DFT results

- triclinic Na$_{3}$InI$_{2}$Cl$_{4}$ (space group P$\bar{1}$): DD-r²SCANH computed band gap E$_{g}$ 4.67 eV
- Hf3MoCN3 (space group Amm2, #38): r²SCAN+D3(BJ)-ATM density of states N(E) averaged over approximately E$_{F}$ ± 0.2 eV 0.300 states/eV per atom